First-principles data

[DFT (PBEsol)] Ru₂Co₂NiAl₅, film with its surfaces parallel to the (112̄0) planes, ≈8-Å-thick layer with the outermost Al substituted by Ga, indices in the ordered crystal's lattice basis: electron work function = 4.87 eV
[vdW-DF] (112̄0) NiF₃ surface [R3̄], 7.2 Å slab: electron work function = 8.28 eV